Simulation summary

We ran r2SCANh on tetragonal thallium aluminum chromium fluoride Tl2AlCrF6 (space group I4/mmm, No. 139) and found that its total magnetic moment per atom is 0.00 Bohr magnetons per atom.
We ran r2SCAN+U on monoclinic manganese dihydrogen pyrophosphate (space group C2/c, No. 15) and found that its total magnetic moment per atom is 0.00 Bohr magnetons per atom.